Simulation summary

Crystal & Symmetry & Case & Functional & Remark & Result \\
\hline
tetragonal LaVO4 & I41/amd & point defect Zn_V, 1 in 6 & DFT (r2SCAN) & - & M_tot per cell 3 μ_B; maximum spin magnetic moment on a single atom 0.579 μ_B \\
CsK2Br3 & Immm & point defect V_Br^0 (site 2 of 2), 30-atom cell & DFT-LDA & doubtful: the moment doesn't fit the electron count, so bands are partly filled on this k-mesh & M_tot per cell 0.750 μ_B; maximum spin magnetic moment on a single atom 0.019 μ_B \\
MgCr2Te4 & Fd-3m & point defect V_Cr^0, 28-atom cell & DFT (r2SCAN) & - & M_tot per cell 18.09 μ_B; maximum spin magnetic moment on a single atom 3.308 μ_B \\
Ba2ZnReO6 & Fm-3m & neutral Ba vacancy, 40-atom cell & DFT (r2SCAN) & - & M_tot per cell 2 μ_B; maximum spin magnetic moment on a single atom 0.278 μ_B \\
ordered inverse spinel Zn2TiO4 & - & point defect Te_Zn (6-fold site), 1 in 8 & DFT (PBEsol) & doubtful: the moment doesn't fit the electron count, so bands are partly filled on this k-mesh & M_tot per cell 1.889 μ_B; maximum spin magnetic moment on a single atom 0.349 μ_B \\
wurtzite CdSe & - & point defect Nb_Cd, 5.56% Nb & DFT (PBEsol) & doubtful: the moment doesn't fit the electron count, so bands are partly filled on this k-mesh & M_tot per cell 2.019 μ_B; maximum spin magnetic moment on a single atom 1.307 μ_B \\
VPt9Pd2 & P4/mmm & Cr substituting for V, 1 in 4 & OFR2 & doubtful & M_tot per cell 4.628 μ_B \\
Mg2Cd4SSe5 & Pm & point defect Sb_Se (site 1 of 5), 1 in 10 & PBEsol+SOC & doubtful: the moment doesn't fit the electron count, so bands are partly filled on this k-mesh & M_tot per cell 0.670 μ_B; maximum spin magnetic moment on a single atom 0.149 μ_B; maximum absolute site-resolved orbital moment m_orb 0.026 μ_B \\
cubic Laves phase PrNi2 & - & point defect V_Ni^0, 24-atom cell & DFT (PBEsol) & - & M_tot per cell 16.36 μ_B; maximum spin magnetic moment on a single atom 1.900 μ_B \\
YLuO3 & R-3 & point defect Sr_Y, 1 in 6 & r2SCAN+D3(BJ) & - & M_tot per cell 1 μ_B; maximum spin magnetic moment on a single atom 0.148 μ_B \\
BaHgSnS4 & Ama2 & point defect V_Hg^0, 28-atom cell & DFT (PBEsol) & doubtful: the moment doesn't fit the electron count, so bands are partly filled on this k-mesh & M_tot per cell 1.289 μ_B; maximum spin magnetic moment on a single atom 0.220 μ_B \\
Li2FeBr4 & Cmmm & point defect In_Fe, 1 in 4 & TASK & doubtful: the moment doesn't fit the electron count, so bands are partly filled on this k-mesh & M_tot per cell 12.26 μ_B; maximum spin magnetic moment on a single atom 3.614 μ_B \\
Na2Ga2GeSe6 & Fdd2 & point defect In_Ge, 1 in 4 & DD-r2SCANH & doubtful & M_tot per cell 1 μ_B \\
CuSiO3 & Pmma & point defect C_O (2-fold site), 1 in 24 & r2SCAN+rVV10 & not the ground state & M_tot per cell 10 μ_B; maximum spin magnetic moment on a single atom 0.899 μ_B \\
kesterite Cu2ZnGeS4 & - & point defect Ta_Cu (site 1 of 2), 1 in 10 & DFT (r2SCAN) & doubtful: the moment doesn't fit the electron count, so bands are partly filled on this k-mesh & M_tot per cell 0.667 μ_B; maximum spin magnetic moment on a single atom 0.476 μ_B \\
Na3LuCl6 & R3 & neutral Na vacancy (site 3 of 3), 30-atom cell & DFT (r2SCAN) & - & M_tot per cell 1 μ_B; maximum spin magnetic moment on a single atom 0.143 μ_B \\
SrGeV2O8 & P-3 & neutral O vacancy (1-fold site), 36-atom cell & MS1 & - & M_tot per cell 2 μ_B; maximum spin magnetic moment on a single atom 1.254 μ_B \\
MgZnHfO4 & Imma & P substituting for O (next to 2 Hf, 1 Mg and 1 Zn), 1 in 16 & TASK & - & M_tot per cell 0.991 μ_B; maximum spin magnetic moment on a single atom 0.373 μ_B \\
YSc4N5 & R-3m & point defect C_N (site 1 of 3), 1 in 15 & B3LYP & doubtful & M_tot per cell 0.333 μ_B; maximum spin magnetic moment on a single atom 0.132 μ_B \\
MgCrF6 & R-3 & In substituting for Cr, 1 in 4 & r2SCAN+rVV10 & - & M_tot per cell 5 μ_B; maximum spin magnetic moment on a single atom 1.497 μ_B \\
Ba2Sn3S8 & C2/m & As substituting for S (site 2 of 3), 1 in 16 & DFT (PBEsol) & - & M_tot per cell 1 μ_B; maximum spin magnetic moment on a single atom 0.472 μ_B \\
KTeOF3 & P21 & Sb substituting for Te, 1 in 4 & DFT (PBEsol) & - & M_tot per cell 1 μ_B; maximum spin magnetic moment on a single atom 0.159 μ_B \\
CrMn2Pt & P4/mmm & neutral O interstitial, 32-atom cell & DFT (r2SCAN) & doubtful: the cell may not be fully relaxed & M_tot per cell 90.37 μ_B \\
SrHfO3 & Pnma & vanadium incorporated on the strontium sublattice, 1 in 8 & DFT (r2SCAN) & - & M_tot per cell 3 μ_B; maximum spin magnetic moment on a single atom 2.360 μ_B \\